Computed values

Compound, Symmetry, System, Method, Result
B8 Mg1 Sc3, P6/mmm, spin-orbit: if heavy, r²SCAN, "line resistivity at 8 nm linewidth and 300 K (square cross-section, r2SCAN with any spin-orbit coupling correction) 25.2 micro-ohm cm"
In1 Rh1 Sc2, P4/mmm, spin-orbit: if heavy, r²SCAN, "line resistivity at 8 nm linewidth and 300 K (square cross-section, r2SCAN with any spin-orbit coupling correction) 40.8 micro-ohm cm"
Sr6Ca2YO9, R-3, -, r²SCAN, "line resistivity at 8 nm linewidth and 300 K (square cross-section, r2SCAN with any spin-orbit coupling correction) 79.8 micro-ohm cm; electron transport relaxation time τtr at 300 K (Drude model, r2SCAN, incl. any SOC correction) 20.4 fs; r2SCAN Ziman electron-phonon resistivity at 77 K, SOC-corrected where applicable 2.21 micro-ohm cm; plasma frequency (r2SCAN, with any SOC correction) 2.71 eV; temperature coefficient of the phonon-limited resistivity at 300 K 0.431 % per K; resistivity along the most resistive direction divided by that along the least resistive (r²SCAN, any spin-orbit correction included) 1.01"
Cu1 In1 Mg2, P4/mmm, spin-orbit: if heavy, r²SCAN, "line resistivity at 8 nm linewidth and 300 K (square cross-section, r2SCAN with any spin-orbit coupling correction) 12.2 micro-ohm cm"
Be2 Nb5 Si1, I4/mcm, spin-orbit: if heavy, r²SCAN, "line resistivity at 8 nm linewidth and 300 K (square cross-section, r2SCAN with any spin-orbit coupling correction) 79.3 micro-ohm cm"
Cu1 Mg4 Rh1, P6222, spin-orbit: if heavy, r²SCAN, "line resistivity at 8 nm linewidth and 300 K (square cross-section, r2SCAN with any spin-orbit coupling correction) 27.9 micro-ohm cm"
C2 Li1 O2 Ti3, R-3m, spin-orbit: if heavy, r²SCAN, "line resistivity at 8 nm linewidth and 300 K (square cross-section, r2SCAN with any spin-orbit coupling correction) 21.4 micro-ohm cm"
Cu3 Si2 Ti1, P4/nmm, spin-orbit: if heavy, r²SCAN, "line resistivity at 8 nm linewidth and 300 K (square cross-section, r2SCAN with any spin-orbit coupling correction) 27.4 micro-ohm cm"
As2 Ca1 Pd4, P42/mnm, -, r²SCAN, "line resistivity at 8 nm linewidth and 300 K (square cross-section, r2SCAN with any spin-orbit coupling correction) 45.0 micro-ohm cm; electron momentum relaxation time at 300 K (Drude model) 8.2 fs; r2SCAN Ziman electron-phonon resistivity at 77 K, SOC-corrected where applicable 8.30 micro-ohm cm; plasma energy ħω_p (r2SCAN) 3.67 eV; temperature coefficient of the phonon-limited resistivity at 300 K (r2SCAN, with any spin-orbit correction) 0.351 % per K; resistivity along the most resistive direction divided by that along the least resistive (r²SCAN, any spin-orbit correction included) 1.64"
Li1 N4 Zr3, Pm-3m, spin-orbit: if heavy, r²SCAN, "line resistivity at 8 nm linewidth and 300 K (square cross-section, r2SCAN with any spin-orbit coupling correction) 31.2 micro-ohm cm"
Sc3 Se2 Si1, C2/c, -, r²SCAN, "line resistivity at 8 nm linewidth and 300 K (square cross-section, r2SCAN with any spin-orbit coupling correction) 45.7 micro-ohm cm; electron transport relaxation time τtr at 300 K (Drude model, r2SCAN, incl. any SOC correction) 17.1 fs; r2SCAN Ziman electron-phonon resistivity at 77 K, SOC-corrected where applicable 2.25 micro-ohm cm; plasma frequency (r2SCAN, with any SOC correction) 3.76 eV; temperature coefficient of the phonon-limited resistivity at 300 K (r2SCAN, with any spin-orbit correction) 0.386 % per K; resistivity along the most resistive direction divided by that along the least resistive (r²SCAN, any spin-orbit correction included) 1.25"
B4 S1 Sc2 Ti1, P-6m2, spin-orbit: if heavy, r²SCAN, "line resistivity at 8 nm linewidth and 300 K (square cross-section, r2SCAN with any spin-orbit coupling correction) 18.7 micro-ohm cm"
C1 Zr2, R-3m, spin-orbit: if heavy, r²SCAN, "line resistivity at 8 nm linewidth and 300 K (square cross-section, r2SCAN with any spin-orbit coupling correction) 34.2 micro-ohm cm"
B1 N1 Zr2, Cmcm, spin-orbit: if heavy, r²SCAN, "line resistivity at 8 nm linewidth and 300 K (square cross-section, r2SCAN with any spin-orbit coupling correction) 41.4 micro-ohm cm"
Ru1 Si1, Pnma, spin-orbit: if heavy, r²SCAN, "line resistivity at 8 nm linewidth and 300 K (square cross-section, r2SCAN with any spin-orbit coupling correction) 48.8 micro-ohm cm"
As1 S1 Sc2, R-3m, spin-orbit: if heavy, r²SCAN, "line resistivity at 8 nm linewidth and 300 K (square cross-section, r2SCAN with any spin-orbit coupling correction) 37.0 micro-ohm cm"